{"formula": "C segregants at the asymmetric 52.2° Σ75 (3 -4 0)/(2 -11 10) grain boundary in fcc Ir", "case": "lowest-energy solute arrangement identified, 1.8 per nm²", "xc": "RPBE", "remark": "not checked against measurements", "average E_seg per solute atom with respect to the preferred site in bulk Ir, negative if bound [eV]": -1.62}